DFT results

r²SCAN run on CaRh3GaGe in P-6m2 (remark: doubtful) finished: density of states within about 0.2 eV of the Fermi level = 0.527 states/eV per atom
PBEsol run on CuPdHf in P4/nmm finished: density of states within about 0.2 eV of the Fermi level = 0.316 states/eV per atom, Drude plasma energy (mean over directions) = 4.204 eV, Drude plasma energy (in the basal plane) = 4.499 eV, Drude plasma energy (along c) = 3.543 eV, resistivity times mean free path, ρλ (mean over directions) = 15.97 10⁻¹⁶ Ω m², resistivity times mean free path, ρλ (in the basal plane) = 14.08 10⁻¹⁶ Ω m²
HSE06 run on Zn3Au4Sn in Im-3m finished: density of states within about 0.2 eV of the Fermi level = 0.252 states/eV per atom
HISS run on InAgAuNi in I4̄m2 finished: density of states within about 0.2 eV of the Fermi level = 0.339 states/eV per atom, mean Fermi velocity = 10.08 10⁵ m/s
PBEsol run on GaZnTi₆ in Pm3̄ finished: density of states within about 0.2 eV of the Fermi level = 0.781 states/eV per atom, shear modulus (Hill average) = 74.99 GPa, Young's modulus (Hill average) = 187.4 GPa, elastic constant C11 = 243.5 GPa, elastic constant C12 = 65.31 GPa, elastic constant C44 = 66.81 GPa
HSE06 run on Pd₃Ru in Pm3̄m finished: density of states within about 0.2 eV of the Fermi level = 0.829 states/eV per atom, mean Fermi velocity = 5.252 10⁵ m/s, shear modulus (Hill average) = 97.23 GPa, Young's modulus (Hill average) = 253.6 GPa, elastic constant C11 = 304.6 GPa, elastic constant C12 = 171.2 GPa
revTPSS run on GaW₂C in P6₃/mmc, under 3 GPa pressure finished: density of states within about 0.2 eV of the Fermi level = 0.544 states/eV per atom
HSE06 run on rock-salt ZrN in Fm-3m, -2.4% uniaxial strain along [001] finished: density of states within about 0.2 eV of the Fermi level = 0.268 states/eV per atom, mean Fermi velocity = 12.19 10⁵ m/s, energy relative to the unstrained cell = 13.52 meV/atom, uniaxial stress, positive in tension = -15.40 GPa
r2SCAN+rVV10 run on PbSc₃ in P6₃/mmc finished: density of states within about 0.2 eV of the Fermi level = 1.783 states/eV per atom
rSCAN run on NbTa3 in Immm, at 8 GPa finished: density of states within about 0.2 eV of the Fermi level = 1.245 states/eV per atom, mean Fermi velocity = 4.767 10⁵ m/s
LDA run on TiZrBSe in R3m finished: density of states within about 0.2 eV of the Fermi level = 0.491 states/eV per atom, mean Fermi velocity = 3.619 10⁵ m/s
LDA run on CoNi7 in Fm-3m (remark: doubtful) finished: density of states within about 0.2 eV of the Fermi level = 1.522 states/eV per atom
PBEsol run on InBSb₂ in P4̄m2, +2% strain along the [100] axis, no transverse cell relaxation finished: density of states within about 0.2 eV of the Fermi level = 0.151 states/eV per atom, energy relative to the unstrained cell = 2.601 meV/atom, uniaxial stress, positive in tension = 1.654 GPa
HISS run on CaRu2Ge2 in I4/mmm finished: density of states within about 0.2 eV of the Fermi level = 0.162 states/eV per atom
r2SCAN+SOC run on AgPt₃ in Cmmm finished: density of states within about 0.2 eV of the Fermi level = 0.826 states/eV per atom, mean Fermi velocity = 4.578 10⁵ m/s
r²SCAN run on Sn₂Mg in P6̄2m (remark: doubtful) finished: density of states within about 0.2 eV of the Fermi level = 0.440 states/eV per atom